{"compound": "a-InGaZnO₄ obtained at a quenching rate of 3 K ps⁻¹", "system": "O atom (bonded to 1 In, 2 Ga and 1 Zn; 3.37 Å from the defect) at an O vacancy with one H 3.6 Å away (charge -1; as H on metal; the missing O was bonded to 2 In and 1 Zn; the metals nearest to the vacant site are Zn at 1.4 Å, Ga at 1.5 Å, In at 2.4 Å, Zn at 2.9 Å and Zn at 3.5 Å)", "method": "DFT-r2SCAN", "remark": "not checked against measurements; a learned potential made the glass; metals trap two of the electrons, and in HSE06 such forms are almost never as stable as charge +1; without the cell's charged background, about 0.2 eV higher per unit of positive charge; with the core hole its sign may differ", "ΔE_B(O 1s, initial state) with respect to the pristine-film O average [eV]": 0.38, "initial-state O 1s core-level binding energy shift relative to the same atom in the defect-free structure [eV]": 0.09}
{"compound": "amorphous gallium zinc oxide with an atomic Ga:Zn ratio of 2:1", "system": "O atom (bonded to 3 Ga and 1 Zn; to 2 Ga and 1 Zn without the defect; 2.86 Å from the defect) at interstitial H (charge -1; as a hydroxyl; nearest metals Ga at 2.4 Å, Zn at 2.5 Å, Ga at 2.7 Å, Zn at 2.8 Å and Ga at 2.9 Å)", "method": "DFT-r2SCAN", "remark": "not checked against measurements; a learned potential made the glass; metals trap two of the electrons; includes a lasting rearrangement of the glass; without the cell's charged background, about 0.2 eV higher per unit of positive charge; with the core hole its sign may differ", "ΔE_B(O 1s, initial state) with respect to the pristine-film O average [eV]": -0.12, "initial-state O 1s core-level binding energy shift relative to the same atom in the defect-free structure [eV]": 0.17}
{"compound": "amorphous indium gallium zinc oxide with an atomic ratio of In:Ga:Zn = 2:3:1", "system": "O atom (bonded to 2 In, 1 Ga and 1 Zn; 2.68 Å from the defect) at an O vacancy (charge 0; the missing O was bonded to 2 In and 2 Ga; nearest metals Ga at 1.6 Å, In at 1.8 Å, In at 2.5 Å, Ga at 2.8 Å and Zn at 2.9 Å)", "method": "DFT-r2SCAN", "remark": "not checked against measurements; a learned potential made the glass; with the core hole its sign may differ", "ΔE_B(O 1s, initial state) with respect to the pristine-film O average [eV]": 0.19, "initial-state O 1s core-level binding energy shift relative to the same atom in the defect-free structure [eV]": 0.35}
{"compound": "amorphous indium zinc oxide with an atomic In:Zn ratio of 1:1", "system": "O atom (bonded to 1 In and 3 Zn; to 2 In and 2 Zn without the defect; 1.99 Å from the defect) at an O vacancy holding one H (charge -1; as H on metal; the missing O was bonded to 1 In and 2 Zn; nearest metals Zn at 1.7 Å, Zn at 1.9 Å, In at 2.1 Å, Zn at 3.3 Å and Zn at 3.5 Å)", "method": "DFT-r2SCAN", "remark": "not checked against measurements; a learned potential made the glass; it may ionize in a larger cell; metals trap two of the electrons, and in HSE06 such forms are almost never as stable as charge +1; without the cell's charged background, about 0.2 eV higher per unit of positive charge; with the core hole its sign may differ", "ΔE_B(O 1s, initial state) with respect to the pristine-film O average [eV]": -0.01, "initial-state O 1s core-level binding energy shift relative to the same atom in the defect-free structure [eV]": -0.07}
{"compound": "amorphous In-Ga oxide (In:Ga = 1:5)", "system": "O atom (bonded to 1 In and 2 Ga; 3.88 Å from the defect) at an O vacancy holding one H (charge -1; as H on metal; the missing O was bonded to 1 In and 2 Ga; nearest metals Ga at 1.7 Å, In at 1.8 Å, Ga at 2.2 Å, Ga at 3.2 Å and Ga at 3.3 Å)", "method": "DFT-r2SCAN", "remark": "not checked against measurements; a learned potential made the glass; metals trap two of the electrons, and in HSE06 such forms are almost never as stable as charge +1; without the cell's charged background, about 0.2 eV higher per unit of positive charge; with the core hole its sign may differ", "ΔE_B(O 1s, initial state) with respect to the pristine-film O average [eV]": 0.12, "initial-state O 1s core-level binding energy shift relative to the same atom in the defect-free structure [eV]": -0.01}
{"compound": "amorphous gallium zinc oxide with an atomic Ga:Zn ratio of 5:1", "system": "O atom (bonded to 3 Ga; 2.64 Å from the defect) at an O vacancy holding one H (charge +1; as H on metal; the missing O was bonded to 2 Ga and 1 Zn; nearest metals Ga at 1.7 Å, Zn at 2.0 Å, Ga at 2.5 Å, Ga at 2.8 Å and Ga at 3.2 Å)", "method": "DFT-r2SCAN", "remark": "not checked against measurements; a learned potential made the glass; without the cell's charged background, about 0.2 eV higher per unit of positive charge; with the core hole its sign may differ", "ΔE_B(O 1s, initial state) with respect to the pristine-film O average [eV]": 0.32, "initial-state O 1s core-level binding energy shift relative to the same atom in the defect-free structure [eV]": -0.14}
{"compound": "amorphous indium gallium oxide with an atomic In:Ga ratio of 1:2", "system": "O atom (bonded to 2 In and 2 Ga; 3.95 Å from the defect) at interstitial H (charge -1; as a hydroxyl; nearest metals Ga at 2.4 Å, In at 2.6 Å, Ga at 2.7 Å, Ga at 2.8 Å and Ga at 3.1 Å)", "method": "DFT-r2SCAN", "remark": "not checked against measurements; a learned potential made the glass; metals trap two of the electrons, and in HSE06 such forms are almost never as stable as charge +1; includes a lasting rearrangement of the glass; without the cell's charged background, about 0.2 eV higher per unit of positive charge; with the core hole its sign may differ", "ΔE_B(O 1s, initial state) with respect to the pristine-film O average [eV]": -0.63, "initial-state O 1s core-level binding energy shift relative to the same atom in the defect-free structure [eV]": -0.07}
{"compound": "amorphous indium gallium zinc oxide with an atomic ratio of In:Ga:Zn = 3:2:1", "system": "O atom (bonded to 1 In, 1 Ga and 2 Zn; 2.73 Å from the defect) at an O vacancy with one H 2.9 Å away (charge -1; as H on metal; the missing O was bonded to 1 In, 1 Ga and 2 Zn; the metals nearest to the vacant site are Ga at 1.7 Å, In at 1.9 Å, Zn at 2.2 Å, Zn at 2.3 Å and In at 3.6 Å)", "method": "DFT-r2SCAN", "remark": "not checked against measurements; a learned potential made the glass; it may ionize in a larger cell; metals trap two of the electrons, and in HSE06 such forms are almost never as stable as charge +1; without the cell's charged background, about 0.2 eV higher per unit of positive charge; with the core hole its sign may differ", "ΔE_B(O 1s, initial state) with respect to the pristine-film O average [eV]": 0.12, "initial-state O 1s core-level binding energy shift relative to the same atom in the defect-free structure [eV]": -0.09}
{"compound": "Ga₂O₃ with an amorphous structure", "system": "O atom (bonded to 3 Ga; 3.86 Å from the defect) at interstitial H (charge +1; as a hydroxyl; nearest metals Ga at 2.4 Å, Ga at 2.5 Å, Ga at 2.5 Å, Ga at 2.6 Å and Ga at 3.0 Å)", "method": "DFT-r2SCAN", "remark": "not checked against measurements; a learned potential made the glass; without the cell's charged background, about 0.2 eV higher per unit of positive charge; with the core hole its sign may differ", "ΔE_B(O 1s, initial state) with respect to the pristine-film O average [eV]": -0.14, "initial-state O 1s core-level binding energy shift relative to the same atom in the defect-free structure [eV]": 0.20}
{"compound": "amorphous indium gallium zinc oxide with an atomic ratio of In:Ga:Zn = 1:3:6", "system": "O atom (neighbours Zn at 1.93 Å (which has 4 O), Zn at 2.03 Å (3 O), Zn at 2.03 Å (4 O), Zn at 2.08 Å (5 O); 3.26 Å from the defect) at an O vacancy holding one H (charge -1; as H on metal; the missing O was bonded to 1 In, 1 Ga and 2 Zn; nearest metals Zn at 1.6 Å, Zn at 1.8 Å, Ga at 2.2 Å, In at 2.3 Å and Zn at 2.6 Å)", "method": "DFT-r2SCAN", "remark": "not checked against measurements; a learned potential made the glass; it may ionize in a larger cell; metals trap two of the electrons, and in HSE06 such forms are almost never as stable as charge +1; without the cell's charged background, about 0.2 eV higher per unit of positive charge; with the core hole its sign may differ", "ΔE_B(O 1s, initial state) with respect to the pristine-film O average [eV]": -0.43, "initial-state O 1s core-level binding energy shift relative to the same atom in the defect-free structure [eV]": -0.69}
{"compound": "amorphous indium gallium oxide with an atomic In:Ga ratio of 2:1", "system": "O atom (bonded to 3 In; 2.99 Å from the defect) at an O vacancy holding one H (charge -1; as H on metal; the missing O was bonded to 2 In and 1 Ga; nearest metals In at 1.9 Å, In at 2.0 Å, Ga at 2.8 Å, In at 3.4 Å and In at 3.4 Å)", "method": "DFT-r2SCAN", "remark": "not checked against measurements; a learned potential made the glass; it may ionize in a larger cell; metals trap two of the electrons, and in HSE06 such forms are almost never as stable as charge +1; includes a lasting rearrangement of the glass; without the cell's charged background, about 0.2 eV higher per unit of positive charge; with the core hole its sign may differ", "ΔE_B(O 1s, initial state) with respect to the pristine-film O average [eV]": -0.39, "initial-state O 1s core-level binding energy shift relative to the same atom in the defect-free structure [eV]": 0.00}
{"compound": "amorphous indium gallium zinc oxide with an atomic ratio of In:Ga:Zn = 2:1:3", "system": "O atom (bonded to 1 In and 3 Zn; 2.91 Å from the defect) at interstitial H (charge -1; as H on metal; nearest metals Zn at 1.7 Å, Zn at 1.7 Å, Zn at 2.6 Å, Zn at 2.7 Å and Zn at 3.0 Å)", "method": "DFT-r2SCAN", "remark": "not checked against measurements; a learned potential made the glass; usually not the lowest form at this charge; includes a lasting rearrangement of the glass; without the cell's charged background, about 0.2 eV higher per unit of positive charge; with the core hole its sign may differ", "ΔE_B(O 1s, initial state) with respect to the pristine-film O average [eV]": -0.16, "initial-state O 1s core-level binding energy shift relative to the same atom in the defect-free structure [eV]": 0.36}